Computed values

| Crystal | System | Method | Remark | ¹⁷O quadrupolar coupling constant C_Q [MHz] |
|---|---|---|---|---|
| a-In–Ga–Zn–O with cation ratio In:Ga:Zn = 1:3:2 | O atom (bonded to 2 Ga and 1 Zn at 1.83 to 2.06 Å), defect-free, melt-quenched sample 3 | r2SCAN with semicore states | such values missed their lab check; a learned potential made the glass | 4.14 |
| low-density amorphous InGaZnO₄ (4.75 g/cm³) | O atom (bonded to 2 In and 2 Zn; 2.65 Å from the defect) at an O vacancy holding two H (charge +2; as one H on metal and a hydroxyl; the missing O was bonded to 2 In, 1 Ga and 1 Zn; nearest metals Zn at 2.0 Å, Ga at 2.1 Å, In at 2.6 Å, In at 2.7 Å and Ga at 3.3 Å) | LAK on r2SCAN geometries | such values missed their lab check; a learned potential made the glass | -2.63 |